| crystal | symmetry | case | theory | reciprocal of the direction-averaged inverse hole effective mass [mₑ] | strain energy per atom [meV per atom] | average in-plane stress (tensile positive) [GPa] |
|---|---|---|---|---|---|---|
| ordered Cd$_{0.5}$Hg$_{0.5}$S | Pna2$_1$ | biaxial ε$_∥$ = +1.5%, (001) plane | r2SCAN | 0.228 | 3.275 | 1.356 |